First-principles data

Compound  Symmetry  Case  Functional  Remark  Result
Mo$_2$Ti$_2$C$_3$  #166  neutral carbon vacancy (next to 3 Mo and 3 Ti), periodic cell with 28 atoms  DFT (r2SCAN)  -  near-Fermi-level density of states (DOS, window half-width ≈ 0.4 eV) 0.390 states/eV per atom
HfSr$_2$Te$_4$(010)  #55  13.1 Å thick film  MVS  -  E$_{vac}$ − E$_{CBM}$ 3.5 eV
Fe$_4$Ge  #87  -  HSE12s  -  total magnetic moment per atom 2.4 μB per atom
ScKO$_2$(11$\bar{2}$0)  #194  8.0 Å thick film  r2SCAN+D3(BJ)  -  E$_{vac}$ − E$_{CBM}$ 0.7 eV
Zn$_2$Au$_2$Ni(001)  #12  10.6 Å thick film  PBEsol+DMFT  -  largest screened d-shell local moment in the paramagnetic phase 0.119 Bohr magnetons; largest instantaneous d-shell magnetic moment 0.934 Bohr magnetons; quasiparticle mass enhancement 1.327
Cr3Si-type Nb$_3$Si  -  -  DFT-LDA  -  near-Fermi-level density of states (DOS, window half-width ≈ 0.4 eV) 1.097 states/eV per atom
LaLuCu2O5  Cm  -  MACE-MPA-0 (machine-learned potential)  -  E$_f$ -2.3 eV atom⁻¹
Fe5PtPd3Ni  P4mm  (110) surface, 5.6 Å film  DFT (r2SCAN)  -  electron work function 4.6 eV
Al$_5$In$_2$P$_3$As$_4$  #160  -  DFT (r2SCAN)  -  unit-cell parameter a 4.040 angstrom; unit-cell edge length c 69.32 angstrom
Hf$_3$Te$_2$  #139  zinc at the hafnium position (10-fold site), site fraction 1/15  rVV10  -  ΔE$_{sub}$ 0.9 eV
Cd$_3$Mg$_2$SSe$_4$  #8  neutral magnesium vacancy (next to 3 S and 1 Se), periodic cell with 30 atoms  hybrid DFT (HSE06)  doubtful: the run may have ended in a false, metastable or unconverged electronic or spin state  calculated maximum gap around the Fermi energy 1.955 eV
InGaS3  Cc  -  DFT (r2SCAN)  doubtful  hole effective mass (harmonic mean over directions) 0.881 m_e
GaMg$_3$(11$\bar{2}$0)  #187  9.5 Å thick film  DFT-LDA  -  electron work function 3.7 eV
pseudobrookite-type Ti$_2$MgO$_5$  -  tungsten at the magnesium position, site fraction 1/6  SCAN+rVV10  -  total magnetic moment per cell 3.998 Bohr magnetons
NaSr3Sb2H  Immm  (100) surface, 9.4 Å film  HISS  -  ionisation energy 2.7 eV
SnPd$_2$Ca  -  (100)-oriented slab, ~8 Å thick, indexed on the ordered crystal's axes, outermost Sn replaced by Pb  hybrid DFT (HSE06)  -  calculated bandgap energy 0.0 eV
AsSe2  C2/m  -  PBEsol+D3  -  calculated min. direct gap 0.982 eV
CrNbTe$_5$  #11  -  hybrid DFT (HSE06)  -  total magnetic moment per atom 0.4 μB per atom
Au$_2$Rb$_4$O  #12  neutral rubidium vacancy (16-fold site), periodic cell with 35 atoms  DFT (r2SCAN)  -  total magnetic moment per cell 1 Bohr magnetons; highest spin moment of any atom 0.098 Bohr magnetons
GaInSTe  #164  nanosheet, 3L  HSE06+D3  -  average nearest-neighbor distance 2.571 angstrom; vertical height h between the lowest and highest atoms 22.04 angstrom; average layer spacing d$_{avg}$ 8.472 angstrom
Hf$_5$Si$_4$  #92  zirconium at the hafnium position (6-fold site), site fraction 1/20  optPBE-vdW  doubtful: it includes the strain energy of another functional's geometry  ΔE$_{sub}$ -0.1 eV
C15 Al$_2$Sc  #227  -  DFT (PBEsol)  -  near-Fermi-level density of states (DOS, window half-width ≈ 0.4 eV) 0.552 states/eV per atom
Sc$_8$P$_4$Se$_3$S  #42  -  DFT (PBEsol)  -  E$_f$ -1.7 eV atom⁻¹
BaCF  C2/m  -  DFT (PBEsol)  -  effective mass of electrons 0.95 m_e
ZnCoY$_2$  #225  -  DFT-LDA  doubtful: it includes the strain energy of another functional's geometry  E$_f$ -0.2 eV atom⁻¹
Cu$_8$Pt  #139  -  hybrid DFT (HSE06)  -  calculated bandgap energy 0.0 eV
GaIn$_2$Te$_3$(100)  #12  19.2 Å thick film  DFT (r2SCAN)  -  electron work function 4.4 eV
HgCsBrI$_2$  #11  -  hybrid DFT (HSE06)  -  E$_f$ -1.1 eV atom⁻¹
Pt$_{14}$NbTa  #123  neutral platinum vacancy (site 5 of 5), 32-atom supercell, referenced to the pure elements  OFR2  doubtful: it includes the strain energy of another functional's geometry  formation enthalpy 1.6 eV
Cs2TcF6  P-3m1  neutral F vacancy, 27-atom cell, from the pure elements  DFT (PBEsol)  -  formation enthalpy 4.7 eV
CdZn3Se2Te2  R3m  (11-20) surface, 4.2 Å film  HISS  -  calculated min. direct gap 3.422 eV
Au$_8$Pd$_4$Ca  #12  -  DFT (r2SCAN)  -  near-Fermi-level density of states (DOS, window half-width ≈ 0.4 eV) 0.366 states/eV per atom